DFT results

Formula  Symmetry  Case  Theory  Surface energy σ [J/m2]
monoclinic Zr-In compound Zr$_2$In (0 0 1)  C2/m  13.8 Å thin film  MACE-MPA-0 (machine-learned potential)  1.28